DFT results

Si(110) surface with each topmost Si atom bonded to one H atom, etch step (*Si)(*SiH)2SiF + HF(g) + HF(g) → (*Si)(*SiH)SiF2 + *SiH2 + HF(g) (HF breaking the Si-Si chain bond, with a second HF as the proton's relay), 1.25 nm² supercell / transition-state theory on HSE06-D3(BJ)//r²SCAN+rVV10 (remark: r2SCAN+rVV10 missed its lab check on barriers; a lower path may exist) / log base 10 of the per-second reaction rate constant of the adsorbed species at 25 °C: -25.5 / log base 10 of the per-second reaction rate constant of the adsorbed species at 250 °C: -9.7 / log base 10 of the per-second reaction rate constant of the adsorbed species at 600 °C: -1.4